1. bare C54-TiSi2(001), C atom (in C3H9Si; bonded to 3 H and Si; one of 2 alike) of reacted SiMe3F (split into C3H9Si (on Si and Ti) and F (on Ti)), coverage 0.64 per nm²: r2SCAN ΔSCF on r2SCAN+rVV10 geometries (remark: its lab check passed, but had no case like this; the thin slab distorts; the surface is metastable, as it has a lower form; other products may be lower) binding energy of the C 1s photoemission line (zero at the Fermi level, calibrated using one measured line) 284.44 eV
2. W (tungsten) (#229), ordered Zr-for-W substitution (1 per 16 W sites), neutral W15Zr cell of symmetry Pm-3m, in tension along [100], other stresses relaxed: RPBE true stress in tension at 15% strain 26.4 GPa, true stress in tension at 17.5% strain 25.9 GPa
3. (2×1)-reconstructed Si₀.₅Ge₀.₅(100) surface with every dimer atom capped by a single Cl, recoil ejection of GeCl from the surface, kick 50° from the outward normal at a random open azimuth to the group GeCl as a whole, which has 2 Ge-Ge and 1 Ge-Si bonds to the surface and whose Ge lies 2.05 Å below the highest atom, 1.22 nm² cell at 0 K, one trajectory after a recoil of 8.153 eV: r2SCAN molecular dynamics net potential-energy increase ΔE_p after 216.6 fs 5.00 eV, net potential-energy increase ΔE_p after 254.24 fs 5.18 eV, net potential-energy increase ΔE_p after 293.99 fs 5.27 eV, net potential-energy increase ΔE_p after 345.49 fs 5.48 eV, net potential-energy increase ΔE_p after 405.11 fs 5.37 eV
4. HfO2, recoiling O atom, monoclinic baddeleyite structure, axes a < b < c, β = 99°, bonded to 3 Hf, 192-atom cell at 0 K, kicked about 3° off [010], 40° from pointing at a bonded neighbour, on a line that passes 1.2 Å from the O atom 2.5 Å ahead, one trajectory after a recoil of 22.6 eV: r2SCAN molecular dynamics PKA displacement at t = 314.28 fs 3.75 angstrom, PKA displacement at t = 468.03 fs 3.81 angstrom, PKA displacement at t = 704.27 fs 3.83 angstrom
5. α-beryllia, F at the O position paired with a Be monovacancy (F_{O}–V_{Be}), in its lowest form at each charge: HSE06 (remark: the spin is unsure; not checked against measurements) charge-state transition level (+/0) referenced to the VBM 1.16 eV, pressure coefficient of ε(+1/0) − E_V 0 meV/GPa, shift per unit pressure of the (+1/0) trap depth measured from the conduction band edge, E_C − E_T 50 meV/GPa
6. isolated Ir(ads) on biaxially strained Ag(111) (ε = −3%, compressive): r2SCAN+rVV10 (remark: not checked against measurements; functionals disagree on its spin) E_d (hopping, easiest direction) 0.046 eV
7. α-Al2O3 (R-3c), Ca on Al's site next to Ca on Al's site, in its lowest form at each charge: r2SCAN (remark: not checked against measurements) Ω_rel for q = -1 with E_F at the valence-band maximum 23.8 Å^3, Ω_rel for q = -1 with E_F at the conduction-band minimum 15.8 Å^3
8. CoCp(CO)2 adsorbed on bare β-Ga2O3(010), coverage 0.73 per nm², intact: RPBE-D3//r2SCAN+rVV10 (remark: not checked against measurements; the surface is metastable, as it has a lower form; a bond of the surface opens) electronic adsorption energy ΔE_ads, exothermic negative -2.05 eV
9. gaseous [AlH3]2, name: aluminium trihydride dimer: binary-encounter-Bethe (BEB) theory on Hartree-Fock orbitals with an ωB97M-V threshold (remark: this method missed its lab check) maximum total electron-impact ionization cross section 8.44 Å²
10. KNbO₃ perovskite, (110) film at -2% biaxial strain, space group Amm2, pseudocubic axes a ≤ b: PBEsol on r2SCAN+rVV10 geometries (remark: not checked against measurements) avg. O Born effective charge (BEC, aa component) -2.96 e, mean Born effective charge Z*_bb of O -2.96 e, average Born effective charge of O along the c axis -3.37 e
11. non-crystalline In-Ga oxide of metal composition In:Ga = 1:1, O atom (bonded to 2 In and 1 Ga; 1.79 Å from the defect) at interstitial H (charge +1; as a hydroxyl; nearest metals Ga at 2.4 Å, Ga at 2.4 Å, In at 2.8 Å, In at 2.9 Å and Ga at 3.0 Å): r2SCAN (remark: such values missed their lab check; a learned potential made the glass; includes a lasting rearrangement of the glass) ¹⁷O C_Q 4.38 MHz, quadrupolar asymmetry parameter η_Q 0.52
12. amorphous-phase In₂O₃, reaction In-O + NH3 → In-NH2 + H-O of one molecule with one In-O bond, at one 2.16 Å bond picked as typical, with the attacked In bonded to 6 O, and the leaving O to 4 In at angles of 100°, 110° and 127° to the bond: PBE0-D3(BJ) on r2SCAN+rVV10 geometries (remark: not checked against measurements; a learned potential made the glass; other bonds change too; the search is unsure in glasses with a metal) pre-reactive complex energy relative to the separated reactants (free molecule and empty glass) 1.90 eV
13. cubic ZrN (zirconium mononitride) (#225), single additional Pt atom, having taken the site of one N, which it pushed off: r2SCAN Pt Bader charge -1.44 e, μ(Pt) 0 Bohr magnetons, relaxation volume ΔV_rel 27.7 Å^3, nearest Pt–N separation 2.02 angstrom, nearest Pt–Zr separation 2.45 angstrom
14. amorphous-phase Al₂SiO₅, reaction Al-O + HBr → Al-Br + H-O of one molecule with one Al-O bond, at the bond with the lowest transition state found: rev-vdW-DF2 on r2SCAN+rVV10 geometries (remark: barely checked against measurements; a learned potential made the glass; probably about 0.2 eV too low, to judge by coupled cluster on molecules; the search is unsure in glasses with a metal; the molecule may have easier ways to react) E_TS − E(lowest state of the molecule beside the bond) 0.42 eV
15. non-crystalline In-Ga oxide of metal composition In:Ga = 2:1, O atom (bonded to 1 In and 2 Ga; 2.71 Å from the defect) at an O vacancy holding one H (charge -1; as H on metal; the missing O was bonded to 1 In and 2 Ga; nearest metals In at 1.5 Å, Ga at 2.1 Å, Ga at 2.1 Å, In at 3.2 Å and Ga at 3.4 Å): LAK on r2SCAN geometries (remark: such values missed their lab check; a learned potential made the glass; the structure isn't a minimum in HSE06; it may ionize in a larger cell; metals trap two of the electrons, and in HSE06 such forms are almost never as stable as charge +1) ¹⁷O C_Q -4.24 MHz
16. Al(111) (clean surface), ordered monolayer of the alkyne C8H6 (R-C≡CH → RCC* + ½ H2, R = phenyl), 3.63 molecules per nm², 1 per cell: rev-vdW-DF2 (remark: not checked against measurements; a thicker slab binds a little more weakly) ΔE_rxn per molecule (vs uncoated surface + gas, negative if favourable) -0.87 eV, grafting energy per unit area from the vapour onto the ungrafted surface (negative = favourable) -3.1 eV/nm²